First-principles data

[DFT (r2SCAN)] ordered Sc0.5In0.5N in P4/mmm: E_f = -1.00 eV/atom
[vdW-DF-cx] ordered Ba0.5Sr0.5O in R-3m, (11-20) slab, 5.7 Å thick: electron affinity (EA) = 0.85 eV
[MS2] ordered Ge0.3Si0.7 in R3m, Ge-site As (As(Ge)) (site 2 of 3), 1-in-9 replacement: theoretical largest gap near E_F = 0.793 eV, theoretical gap between the highest occupied and lowest unoccupied levels = 0.000 eV [measured: Ge0.3Si0.7 (alloy, amorphous): optical gap = 1.5 eV (film, hydrogenated (a-SiGe:H), Tauc plot)]
[LDA (VWN)] NiSi in Pmmn, Zn substituting for Ni, under +0.75% of biaxial strain in the (001) plane, 25% Zn: electronic DOS in a window of about ±0.4 eV centered on the Fermi energy = 0.384 states/eV per atom
[Buckingham (force field)] rutile TiO2 in P42/mnm, (100) slab, 7.0 Å thick: γ_surf = 2.09 J/m² [measured: TiO2 (rutile, P42/mnm): mean surface energy = 2.2 J/m² (surface enthalpy)]
[PBE+D3(BJ)] hafnium zirconium sulfide (Hf2ZrS6) in R-3, neutral antisite Hf on the Zr sublattice (Hf(Zr)), supercell of 36 atoms: average outward breathing displacement of the defect's nearest neighbours = -0.019 Å, largest displacement magnitude among host-lattice atoms = 0.020 Å
[PBE+D3(BJ)] LaCuOS in P4/nmm, (100) surface, 4.0 Å film: electron affinity (EA) = 2.86 eV
[DFT (r2SCAN)] titanium chromium nitride (Ti2CrN3) in P-3m1, Cr-site W (W(Cr)), 1-in-4 replacement: electronic DOS in a window of about ±0.4 eV centered on the Fermi energy = 0.406 states/eV per atom, spin polarization around the Fermi energy = 4.92 %, net spin magnetization integrated over the cell = 5.782 Bohr magnetons, maximum site-projected spin moment = 2.397 Bohr magnetons